GdAg₃Br₆ [#5]
functional: r2SCAN+rVV10
Gd magnetic moment: 6.96 Bohr magnetons

Rb₄U₃PuTe₈ [#166]
functional: r2SCAN+rVV10
U magnetic moment: 2.76 Bohr magnetons
Pu magnetic moment: 5.12 Bohr magnetons

Eu₃Ti₂O₅ [#71]
functional: r2SCAN+U
Ti magnetic moment: 0.28 Bohr magnetons

VFeNi₁₄ [#123]
functional: r2SCAN
V magnetic moment: -0.56 Bohr magnetons
Fe magnetic moment: 3.23 Bohr magnetons

LaY5Mg4 [P4/mmm]
functional: r2SCAN
La magnetic moment: 0.05 Bohr magnetons

CuSnF6 [C2/c]
functional: r2SCAN
Cu magnetic moment: 0.80 Bohr magnetons

Mn2AsTe2 [R-3m]
functional: r2SCAN+rVV10
Mn magnetic moment: 3.84 Bohr magnetons
As magnetic moment: -0.19 Bohr magnetons
Te magnetic moment: -0.19 Bohr magnetons

Rb₂PuF₇ [#15]
functional: r2SCAN
Pu magnetic moment: 2.71 Bohr magnetons

FrYbCoSe₃ [#63]
functional: r2SCAN+rVV10
Yb magnetic moment: 0.60 Bohr magnetons

LaScSn [#139]
functional: r2SCAN
La magnetic moment: 0.25 Bohr magnetons
Sc magnetic moment: 0.27 Bohr magnetons
Sn magnetic moment: -0.05 Bohr magnetons

Ba₂MnB₆O₁₂ [#148]
functional: r2SCAN+U
Mn magnetic moment: 4.33 Bohr magnetons

UOTe [P4/nmm]
functional: r2SCAN
U magnetic moment: 1.79 Bohr magnetons
O magnetic moment: -0.05 Bohr magnetons
Te magnetic moment: -0.10 Bohr magnetons
experiment: ordered moment 2.7 μB (for U, 78 K)

HfTiMn₂ [#225]
functional: r2SCAN
Hf magnetic moment: -0.37 Bohr magnetons
Ti magnetic moment: -1.25 Bohr magnetons
Mn magnetic moment: 3.03 Bohr magnetons

EuPaI₆ [#15]
functional: r2SCAN+rVV10
Eu magnetic moment: 6.86 Bohr magnetons
Pa magnetic moment: 1.10 Bohr magnetons

Y₂MgFe₂ [#65]
functional: r2SCAN
Y magnetic moment: -0.24 Bohr magnetons
Mg magnetic moment: -0.05 Bohr magnetons
Fe magnetic moment: 2.64 Bohr magnetons

Fe₃Ni [#10]
functional: r2SCAN
Ni magnetic moment: 0.95 Bohr magnetons

Mn2Co2Ni2InAl [P-4m2]
functional: r2SCAN
Co magnetic moment: 1.35 Bohr magnetons
Ni magnetic moment: 0.55 Bohr magnetons
In magnetic moment: -0.06 Bohr magnetons
Al magnetic moment: -0.09 Bohr magnetons

GdPd₂Au₃ [#44]
functional: r2SCAN
Gd magnetic moment: 7.05 Bohr magnetons
Pd magnetic moment: -0.03 Bohr magnetons

Mn₂PdPt₃ [#26]
functional: r2SCAN
Pd magnetic moment: -0.09 Bohr magnetons

MnCoRhSi [#216]
functional: r2SCAN
Mn magnetic moment: 3.46 Bohr magnetons
Co magnetic moment: 1.36 Bohr magnetons
Rh magnetic moment: 0.35 Bohr magnetons
Si magnetic moment: -0.05 Bohr magnetons

A-site-ordered perovskite NaCu₃Ru₄O₁₂
functional: r2SCAN
Cu magnetic moment: -0.38 Bohr magnetons
Ru magnetic moment: 1.05 Bohr magnetons
O magnetic moment: 0.12 Bohr magnetons

MgTi5Co6 [Immm]
functional: r2SCAN
Mg magnetic moment: -0.06 Bohr magnetons

ZrMn₂ [#166]
functional: r2SCAN
Zr magnetic moment: -0.63 Bohr magnetons

Fr2LiEuCl6 [Fm-3m]
functional: r2SCAN+rVV10
Eu magnetic moment: 6.13 Bohr magnetons
Cl magnetic moment: -0.03 Bohr magnetons